Simulation summary

Task: estimate the DFT-r2SCAN result for CsRbK2Se6 [Cm] (remark: doubtful: it includes the strain energy of another functional's geometry).
Answer: mixing energy relative to RbKSe3 and CsKSe3 in the P1 structure -5.858 meV atom⁻¹